First-principles data

InMnY (space group C2/m) / r²SCAN / mean distance from the Mn site to its 9 nearest neighbours: 2.720 Å